Computed values

Compound & System & Method & Remark & sum of the two in-plane components of the infrared intensity per cell [km/mol] \\
\hline
α-cristobalite SiO2(101) with 4.9 single silanols per nm² & band of the torsion of OH bonded to Si (mixed with the motion of the slab's own bonds; the highest in wavenumber of 3 such; one mode per cell) at the reacting site after the step Si-O-H* + HfCl4 → Si-O-HfCl3* + HCl (earlier: SiCl4 binds at O-H and loses Cl as HCl, then H2O replaces the grafted group's Cl with OH, releasing HCl (three times)), 1.6 nm² cell & GGA-PBEsol & not checked against measurements; the product may have lower forms; less sure, as it couples to atoms that were held; rough, from few k-points & 19 \\